DFT results

Al substituting for Ru at the Σ3 (111)[1-10] symmetric tilt grain boundary in RuAl with the CsCl structure, a single antisite in a boundary cell of area 0.62 nm² by r²SCAN (remark: not checked against measurements) → segregation energy from a substitutional site in bulk RuAl (negative if bound) (most stable site) -0.40 eV